DFT results

* the gas-phase reaction CH3CHNC(CH3)NC(CH2)CH3 → CH3CHNCNC(CH2)CH3 + CH3: ωB97M(2)//PBE0-D3(BJ) (remark: not checked against measurements) enthalpy of reaction at 298 K 348.7 kJ/mol
* the gas-phase reaction Te(NMe2)2 → TeH(NMe2) + MeN=CH2: CCSD(T)//PBE0-D3(BJ) (remark: not checked against measurements) enthalpy of reaction at 298 K 66.6 kJ/mol
* gas-phase abstraction Ru(C6H6)(chd) + H → Ru(cyclo[CH2CHCHCHCHCH])(C6H6) + H2, chd: 1,3-cyclohexadiene: r²SCAN-D4//ωB97X-D3(BJ) (remark: the same calculation in ωB97M-V missed its lab check on transition metals' reaction enthalpies) ΔH_rxn at 298 K -84.8 kJ/mol
* gas-phase reaction TiCp(OMe)3 → TiCpH(OMe)2 + HCHO: CCSD(T)//PBE0-D3(BJ) (remark: not checked against measurements) enthalpy of reaction at 298 K 205.1 kJ/mol
* gas-phase reaction Rh(EtCp)(chd) → Rh(cyclo[CH2CHCHCHCHCH]) + cyclo[C(CH2CH3)CHCH2CHCH], chd: 1,3-cyclohexadiene: PBE0-D3(BJ) (remark: not checked against measurements; a ground state's spin is unsure) enthalpy of reaction at 298 K 350.5 kJ/mol, reaction entropy at 298 K and 1 bar 205 J/(mol K)
* gas-phase ligand-exchange reaction SiH(CH₃)₃ + Zn(C₂H₅)₂ → SiH(CH₂CH₃)(CH₃)₂ + Zn(C₂H₅)(CH₃): PBE0-D3(BJ)//ωB97X-D3(BJ) (remark: not checked against measurements) ΔH_rxn at 298 K -8.9 kJ/mol
* gas-phase reaction MoOF4 + Si(OH)(OSiH3)3 → MoO(OSi(OSiH3)3)F3 + HF, second reactant: a molecular model of a lone silanol; surface modeled: silica: ωB97M-V//ωB97X-D3(BJ) (remark: not checked against measurements; the new group bends back onto the metal, which a surface may not allow) ΔH_rxn at 298 K -10.0 kJ/mol, molar Gibbs energy change on reaction at 100 °C and a pressure of 1 bar 12.7 kJ/mol, molar Gibbs energy change on reaction at 200 °C and a pressure of 1 bar 18.5 kJ/mol, molar Gibbs energy change on reaction at 300 °C and a pressure of 1 bar 24.2 kJ/mol, molar Gibbs energy change on reaction at 400 °C and a pressure of 1 bar 29.8 kJ/mol
* abstraction reaction NbCl₅ + SiH₃ → NbCl₄ + SiH₃Cl in the gas phase: PW6B95-D3(BJ)//ωB97X-D3(BJ) (remark: the same calculation in ωB97M-V missed its lab check on transition metals' reaction enthalpies) ΔH_rxn at 298 K -172.7 kJ/mol
* the gas-phase reaction MoO2Br2 → MoO2Br + Br: r²SCAN+rVV10//PBE0-D3(BJ) (remark: not checked against measurements) enthalpy of reaction at 298 K 370.4 kJ/mol
* gas-phase reaction Al(iPr-amd)I2 → Al(iPr-amd)I + I, iPr-amd: N,N'-diisopropylacetamidinate: RPBE//PBE0-D3(BJ) (remark: not checked against measurements) enthalpy of reaction at 298 K 312.8 kJ/mol
* gas-phase reaction CH3CH(CH3)NHCCH → CH3CHCH2 + CHCNH2: r²SCAN+rVV10//PBE0-D3(BJ) (remark: not checked against measurements) enthalpy of reaction at 298 K 85.8 kJ/mol
* gas-phase reaction Mn(EtCp)2 + NH3 → Mn(EtCp)(NH2) + EtCpH: PBE0-D3(BJ) (remark: not checked against measurements; the functionals disagree widely; a ground state's spin is unsure) enthalpy of reaction at 298 K 50.5 kJ/mol, reaction entropy at 298 K and 1 bar 105 J/(mol K)
* the gas-phase reaction Si(CH3)3(OH) → Si(CH2)(CH3)2 + H2O: CCSD(T)//PBE0-D3(BJ) (remark: not checked against measurements) enthalpy of reaction at 298 K 311.6 kJ/mol
* gas-phase reaction Si(CH3)3(N(CH3)2) + Si(CH3)(OSiH3)3 → Si(CH3)4 + Si(OSiH3)3(N(CH3)2), second reactant: a molecular model of a methyl; surface modeled: a low-k organosilicate: r²SCAN-D4//ωB97X-D3(BJ) (remark: not checked against measurements) ΔH_rxn at 298 K -9.0 kJ/mol
* gas-phase reaction HfCpCl3 + cyclo[CH2SiH2CH2SiH2] → Hf(CH2SiH2CH2SiH2Cl)CpCl2, second reactant: a molecular model of a carbosilane ring of two Si; surface modeled: a low-k organosilicate: PW6B95-D3(BJ)//ωB97X-D3(BJ) (remark: not checked against measurements) ΔH_rxn at 298 K -8.5 kJ/mol
* homogeneous gas-phase silylation step MoCl₄ + Si₂H₆ → Mo(SiH₃)Cl₃ + SiH₃Cl: r²SCAN-D4//ωB97X-D3(BJ) (remark: not checked against measurements) ΔH_rxn at 298 K 1.5 kJ/mol